PBE gives Fe₃Au₃O₈ (R32) (biaxially strained by -3% in the (0001) plane) a density of states within about 0.4 eV of the Fermi level of 0.571 states/eV per atom, a spin polarisation near the Fermi level of -58.61 %, a largest spin moment on one atom of 2.427 μB and a mean in-plane stress, positive in tension of -4.348 GPa.
PBEsol predicts that Zr₃N (R-3c) (biaxially strained by -0.75% in the (0001) plane) has a strain normal to the (0001) plane of 0.628 %.